Within LDA, a neutral vacancy on the Al sublattice (V_Al) (next to 8 Al, 2 Nb and 2 Ta) in ordered Ta₀.₅Nb₀.₅Al₃ (C2/m) (supercell size: 24 atoms) is found to have a density of states within about 0.4 eV of the Fermi level of 0.364 states/eV per atom. Within optB88-vdW, B₆N₃AsP₂ (Cm) is found to have a density of states within about 0.4 eV of the Fermi level of 0.027 states/eV per atom. Within PBE, a neutral N-on-C antisite defect (N_C) in Hf₃CN₂ (I4/mmm) (supercell size: 30 atoms) is found to have a density of states within about 0.4 eV of the Fermi level of 0.246 states/eV per atom. Within PBEsol, Re substituting for W (site 1 of 2) in W2MoCrC4 (Pmm2) (12.5% Re) is found to have a density of states within about 0.4 eV of the Fermi level of 0.215 states/eV per atom. NbTa₅N₆ (Pmm2) was studied in r2SCAN+rVV10, where its density of states within about 0.4 eV of the Fermi level equals 0.050 states/eV per atom. Zn3Ti2Ge3 (C2/m) was studied in PBE, where its density of states within about 0.4 eV of the Fermi level equals 0.406 states/eV per atom. Within PBEsol, Li11Mg (P-6m2) is found to have a density of states within about 0.4 eV of the Fermi level of 0.448 states/eV per atom. Neutral B at an interstitial site (Bᵢ) in B2 FeCo (supercell size: 32 atoms) was studied in r2SCAN, where its density of states within about 0.4 eV of the Fermi level equals 0.407 states/eV per atom, its spin polarisation near the Fermi level equals -32.69 %, its net spin moment of the cell equals 73.56 μB and its largest spin moment on one atom equals 3.016 μB. I at the Se position (I_Se) (site 3 of 3) in ordered TiSe₁.₅Te₀.₅ (P3m1) (substitution level 1/12) was studied in rev-vdW-DF2 (remark: doubtful), where its density of states within about 0.4 eV of the Fermi level equals 0.610 states/eV per atom. Within r2SCAN, VTa₂N₃ (P-6) is found to have a density of states within about 0.4 eV of the Fermi level of 0.247 states/eV per atom. Within r2SCAN, Au5Sn (R32) is found to have a density of states within about 0.4 eV of the Fermi level of 0.259 states/eV per atom. Within PBE, a nanosheet of ordered Zr₀.₅Ti₁.₅Te₂P is found to have a density of states within about 0.4 eV of the Fermi level of 0.460 states/eV per atom. Within PBE, MgCu2 (Fd-3m) is found to have a density of states within about 0.4 eV of the Fermi level of 0.411 states/eV per atom. Ga2AsBi (R3m) was studied in PBEsol, where its density of states within about 0.4 eV of the Fermi level equals 0.090 states/eV per atom. P at the N position (P_N) (site 2 of 4) in Mo₇TiN₈ (P3m1) (substitution level 1/16) was studied in r2SCAN, where its density of states within about 0.4 eV of the Fermi level equals 0.409 states/eV per atom. Within r2SCAN, Ti₂Zr₂CN₃ (R3m) is found to have a density of states within about 0.4 eV of the Fermi level of 0.339 states/eV per atom.